Computed values

compound; space group; theory; excess of the least direct gap over the band gap by DD-r2SCANH [eV]
Ge2(SH)2S3; Fdd2; DD-r2SCANH with spin-orbit coupling; 0.02
orthorhombic strontium orthogermanate; No. 70; DD-r2SCANH with spin-orbit coupling; 0.11